Calculated properties

| Formula | Space group | Method | Smallest energy separation to the next band among states near the valence band maximum [eV] | Hole effective mass in the lightest direction [m₀] | Effective hole mass m_h* along the direction of largest mass [m₀] | Energy separation between the highest and second-highest valence bands at the VBM k-point [eV] |
|---|---|---|---|---|---|---|
| HgCd2Cl6 | C2/m, #12 | r²SCAN+D4 | 0.01 | 1.25 | 12.9 | 0.13 |